Calculations on the reaction F* + Hf(NEtMe)4 → NEtMe* + HfF(NEtMe)3 (Hf(NEtMe)4 = tetrakis(ethylmethylamido)hafnium) on fluorine-functionalized amorphous HfO$_{2}$ at a coverage of 6.7 F/nm² (1.19 nm² supercell, gas pressure 10 Pa) with transition-state theory on ωB97M-V//r2SCAN+rVV10 (remark: r2SCAN+rVV10 missed its lab check on sticking probabilities; a higher saddle may lie on the way; crowded by its periodic images; one patch of a glass that a learned potential made; the product can fall back, so it assumes a further step that takes 1 s; the slab has a lower form) yield a log10 of the net turnover frequency in s⁻¹ at 150 °C, neglecting competing reactions of -4.3, a log10 of the net turnover frequency in s⁻¹ at 250 °C, neglecting competing reactions of -2.1, a log10 of the net turnover frequency in s⁻¹ at 350 °C, neglecting competing reactions of 1.8 and a log10 of the net turnover frequency in s⁻¹ at 450 °C, neglecting competing reactions of 3.9.